DFT results

With r2SCAN, we obtain for an Al₂PON₃(001) slab [P2₁/m] an IP of 8.02 eV.
With r2SCAN, we obtain for KBa₁₁Ru₃OsH₂₄O₃F [Pm] a formation energy from the elements of -1.01 eV/atom.